Calculated properties

r2SCAN run on pyrite-type SiAs₂ (Pa3̄, no. 205) finished: principal component of the electric field gradient at the silicon site = -0.10 ×10²¹ V/m², silicon electric field gradient (EFG) asymmetry parameter = 0.00, principal component of the electric field gradient at the arsenic site = 11.9 ×10²¹ V/m², arsenic electric field gradient (EFG) asymmetry parameter = 0.00, size of the As NMR quadrupolar coupling CQ = 89.5 MHz, position of the highest-frequency peak in the arsenic NQR spectrum = 44.7 MHz
r2SCAN run on Zr₄Ta₂Al₃C₃ (C2/c, no. 15) finished: principal component of the electric field gradient at the tantalum site = 7.75 ×10²¹ V/m², tantalum electric field gradient (EFG) asymmetry parameter = 0.31, size of the Ta NMR quadrupolar coupling CQ = 594 MHz, position of the highest-frequency peak in the tantalum NQR spectrum = 126 MHz